When the reaction Ru(tmm)(CO)3 → Ru(tmm)(CO)2* + CO (Ru(tmm)(CO)3 = tricarbonyl(trimethylenemethane)ruthenium) at a full inhibitor layer of methanesulfonic acid (bound by MeSO3H + OH* → CH3SO3* + H2O; 3.4 per nm²) on OH-terminated amorphous SiO2 (4.1 OH nm⁻²) (surface cell area 1.45 nm²) is calculated with rev-vdW-DF2//r2SCAN+rVV10 (remark: not checked against measurements; from a constrained structure, not a true saddle; one patch of a glass that a learned potential made; the constraint may raise the top; the slab has a lower form), the apparent barrier (transition state vs. separated reactants) is 2.81 eV, the activation energy from the adsorbed state is 3.35 eV and the ΔE‡ shift of the TS level by the inhibitor (inhibited − uninhibited, best site on each) is 1.72 eV.